Computed values

NiSbSn in R-3m, -1.5% biaxial strain in the (0001) plane
functional: r2SCAN meta-GGA
relative change in the (0001) interplanar spacing: 2.900 %

Ba2GaAgO4 in P4/mmm, on the lattice of Ba2ScAgO4
functional: SevenNet-0 (machine-learned potential)
bulk elastic modulus: 63 GPa

Hf<sub>3</sub>CoNi<sub>2</sub>Si<sub>3</sub> in P3m1, +4.5% uniaxial strain along [0001]
functional: r2SCAN meta-GGA
length of lattice vector a: 3.880 Å
c-axis lattice parameter: 11.29 Å
crystallographic density D<sub>x</sub>: 8.976 g/cc
average nearest-neighbour interatomic distance: 2.435 Å
shortest bond length from Ni to its first coordination sphere: 2.365 Å
maximum first-shell Ni–neighbour separation r<sub>max</sub>: 3.286 Å

InGaO<sub>3</sub> II
functional: GGA-PBEsol
calculated lowest direct bandgap: 1.809 eV
measured: InGaO3 (β-Ga2O3 type, C2/m): band gap 3.3 eV (approximate)

Mg<sub>2</sub>CuAl in P6<sub>3</sub>/mmc
functional: TPSS
electronic density of states near the Fermi level (within about 0.2 eV): 0.308 states/eV per atom

Co<sub>2</sub>Pt<sub>7</sub> in P-31m
functional: SCAN+rVV10
remark: doubtful: it includes the strain energy of another functional's geometry
ΔH<sub>f</sub>: -0.18 eV atom⁻¹

VSCl in C2/m, -2.4% uniaxial strain along [010], other dimensions held
functional: rev-vdW-DF2
elastic strain energy: 4.749 meV atom⁻¹
uniaxial stress (tension positive): -3.090 GPa

In<sub>3</sub>Ga<sub>3</sub>NP<sub>4</sub>As in P1
functional: r²SCAN0
calculated E<sub>g</sub>: 1.90 eV

ScAg<sub>2</sub>InS<sub>4</sub> in P2/m
functional: GGA-PBEsol
shear sound speed (polycrystalline): 1.523 km s⁻¹
θ<sub>D</sub> from the mean sound velocity: 180.7 K

SnSi<sub>5</sub>C<sub>6</sub> in P-4m2
functional: r2SCAN meta-GGA
ΔH<sub>f</sub>: -0.11 eV atom⁻¹

MgPb<sub>3</sub>Sn<sub>2</sub>S<sub>6</sub> in P3m1
functional: r2SCAN meta-GGA
bulk elastic modulus: 61 GPa

Mg<sub>2</sub>Y<sub>3</sub>Ga in P-3m1
functional: HSE06 hybrid DFT
electronic density of states near the Fermi level (within about 0.2 eV): 0.606 states/eV per atom

Ba<sub>3</sub>As<sub>2</sub>P in P-62m
functional: AM05
electron effective mass: 0.25 m_0

In<sub>7</sub>N<sub>2</sub>P<sub>5</sub> in I-4m2
functional: r2SCAN meta-GGA
volume per atom: 22.4 Å³ per atom

Rh6NiCu in C2/m
functional: DFT-LDA
remark: doubtful: it includes the strain energy of another functional's geometry
ΔH<sub>f</sub>: 0.07 eV atom⁻¹

Ga<sub>2</sub>Al<sub>4</sub>N<sub>3</sub>As<sub>3</sub> in Cm
functional: MACE-MPA-0 (machine-learned potential)
remark: doubtful: it relaxed to a cell whose proportions differ from the given one's by over 8%
volume per atom: 16.2 Å³ per atom

CmPt<sub>2</sub> in Fd-3m, +1% uniaxial strain along [111]
functional: GGA-PBEsol
volume per atom: 18.6 Å³ per atom

Ba2OsP2 in I4/mmm
functional: DFT-LDA
calculated E<sub>g</sub>: 0.00 eV

LuMn<sub>4</sub>Cu<sub>3</sub>O<sub>12</sub> in Im-3, on the lattice of LuV4Cu3O12
functional: GGA-PBEsol
electronic density of states near the Fermi level (within about 0.4 eV): 0.298 states/eV per atom
near-E<sub>F</sub> spin polarization: 37.51 %
largest local spin magnetic moment μ<sub>spin</sub>: 2.515 Bohr magnetons

Cs<sub>2</sub>SiH<sub>6</sub> in Fm-3m, -1% uniaxial strain along [001]
functional: MS2
calculated E<sub>g</sub>: 3.02 eV

ScIrCoGe in F-43m
functional: PET-OMat-S (machine-learned potential)
ΔH<sub>f</sub>: -0.55 eV atom⁻¹

Sr<sub>3</sub>Ag<sub>2</sub>Zn<sub>2</sub>Sb<sub>4</sub> in P-3m1
functional: GGA-PBEsol
ΔH<sub>f</sub>: -0.62 eV atom⁻¹

HfPd<sub>2</sub>In in P4/mmm, +1.6% biaxial strain in the (001) plane, other dimensions held
functional: r2SCAN meta-GGA
average nearest-neighbour interatomic distance: 2.859 Å
shortest bond length from Pd to its first coordination sphere: 2.818 Å
maximum first-shell Pd–neighbour separation r<sub>max</sub>: 2.984 Å

Rh<sub>3</sub>MnAs<sub>4</sub> in Pm
functional: PBEsol+DMFT
largest local d moment surviving at long times in the paramagnet: 2.557 Bohr magnetons
largest unscreened (instantaneous) d-shell local moment: 2.978 Bohr magnetons